First-principles data

porous low-k organosilicate glass (SiCOH) with two methyl groups per three Si atoms (simulated as Si27C18O45H54), reaction Si-CH3 + NH3 → Si-NH2 + CH4 of one molecule with one Si-CH3 bond, at the bond with the lowest transition state found by r2SCAN on r2SCAN+rVV10 geometries (remark: barely checked against measurements; the glass is a bond-switching model; probably about 0.2 eV too low, to judge by coupled cluster on molecules) -> activation barrier (from the molecule's lowest state beside the bond) 2.36 eV
amorphous In-Ga-Zn oxide (In:Ga:Zn = 1:1:2), Zn atom (neighbours O at 1.84, 1.85 and 2.01 Å; nearest metal In at 2.95 Å; 2.48 Å from the defect) at an O vacancy (charge +1; the missing O was bonded to 1 In, 1 Ga and 2 Zn; nearest metals In at 1.6 Å, Zn at 2.3 Å, Zn at 2.5 Å, Ga at 2.7 Å and Zn at 3.5 Å) by HSE06 on r2SCAN geometries (remark: a learned potential made the glass; this form is never the stable one in HSE06) -> net s spin on the atom (in its PAW sphere) -0.004 electrons, net p spin on the atom (in its PAW sphere) 0.012 electrons, net d spin on the atom (in its PAW sphere) 0.021 electrons
bulk Ge (Fd-3m) containing Sb_Ge defects at a site fraction of 0.463% (2.0×10²⁰ cm⁻³), periodic array of neutral dopants, at the undoped r2SCAN lattice, no spin-orbit coupling, conduction band edge taken at L by DFT (r2SCAN) (remark: the same calculation in HSE06 missed its lab check; the sampled k-points may miss some valleys) -> rise of the absorption edge (undoped host with as many electrons in jellium) 0.298 eV, optical effective mass (undoped host with as many electrons in jellium) 0.135 m_e, unscreened plasma energy (undoped host with as many electrons in jellium) 1.44 eV
interstitial B in an Mo(110)-electroded amorphous SiO2 stack with an areal O excess of 1.8 nm⁻², 1.7 Å from the electrode's outer plane at interface 1, 8.9×10¹³ per cm² by hybrid DFT (HSE06) (remark: one site in one model; includes a wider rearrangement of the stack; not checked against measurements) -> formation energy at the electrode's Fermi level (against α-rhombohedral B) -0.73 eV
amorphous Si3N4 with 4.3 NH2 and 4.3 NH per nm², reaction N-[C2H6ClSi]* + MoO2Cl2 → N-MoOCl2(O[C2H6ClSi])* at a full inhibitor layer of dichlorodimethylsilane (bound by SiMe2Cl2 + H* → SiC2H6Cl* + HCl; 2.6 per nm²), less one molecule per cell,, 1.16 nm² cell by r2SCAN+rVV10 (remark: one patch of a glass that a learned potential made; the slab has a lower form) -> reacting Si-O distance at the transition state 1.71 Å, reacting Mo-N distance at the transition state 2.13 Å, reacting Si-N distance at the transition state 2.33 Å
amorphous InGaZnO_x (In/Ga/Zn molar ratio 4/1/1), O atom (bonded to 3 In and 1 Zn at 2.06 to 2.39 Å), defect-free, quenched sample 2 by DFT (r2SCAN) (remark: such values missed their lab check; a learned potential made the glass) -> quadrupole coupling C_Q of ¹⁷O 3.07 MHz, field-gradient asymmetry η 0.34
C adatom on a freestanding 2H-MoTe2 monolayer by rev-vdW-DF2 (remark: the same atoms are lower as another defect; such values missed their lab check) -> transition level above valence band (+2/+1) -0.16 eV, transition level below conduction band (+2/+1) 1.27 eV, transition level relative to the vacuum level (+2/+1) -5.24 eV, transition level above valence band (+1/0) 0.49 eV, transition level below conduction band (+1/0) 0.62 eV, transition level relative to the vacuum level (+1/0) -4.59 eV
Sb-doped InGaZnO4 (R3m, 11.1% of In sites substituted, 1.4×10²¹ cm⁻³), crystal with Ga and Zn in separate layers, periodic array of neutral dopants, at the undoped r2SCAN lattice, no spin-orbit coupling by LAK on r2SCAN geometries (remark: not checked against measurements; the conduction band edge is ill-defined) -> shift on doping of the lowest level into which the conduction band edge splits -0.800 eV, spectral weight of the lowest level into which the conduction band edge splits 55 %, shift on doping of the second-lowest level into which the conduction band edge splits 0.759 eV, spectral weight of the second-lowest level into which the conduction band edge splits 43 %